Q: What does band alignment (HSE06, as a correction to r2SCAN+rVV10) give for 2H-LiNbS2(0001) (space group #194) (against: TiO2)?
A: The barrier for electrons from rutile TiO2 by HSE06 at the most stable face is 4.29 eV, the barrier for holes from rutile TiO2 by HSE06 is -6.53 eV and the limiting barrier from rutile TiO2 by HSE06 is -6.53 eV.

Q: What does band alignment (HSE06, as a correction to r2SCAN+rVV10) give for the (11-20) surface of ZnGa3As3Te (space group R3m) (against: TiO2)?
A: The barrier for electrons from rutile TiO2 by HSE06 at the most stable face is 0.77 eV, the barrier for holes from rutile TiO2 by HSE06 is -3.01 eV and the limiting barrier from rutile TiO2 by HSE06 is -3.01 eV.

Q: What does band alignment (HSE06, as a correction to r2SCAN+rVV10) give for Au3NbTe4(100) (space group #215) (against: TiO2)?
A: The barrier for electrons from rutile TiO2 by HSE06 at the most stable face is 1.83 eV, the barrier for holes from rutile TiO2 by HSE06 is -3.64 eV and the limiting barrier from rutile TiO2 by HSE06 is -3.64 eV.

Task: estimate the band alignment (HSE06, as a correction to r2SCAN+rVV10) result for PbS4Sr(001) (space group #125) (against: TiO2).
Answer: barrier for electrons from rutile TiO2 by HSE06 at the most stable face 2.92 eV, barrier for holes from rutile TiO2 by HSE06 -4.43 eV and limiting barrier from rutile TiO2 by HSE06 -4.43 eV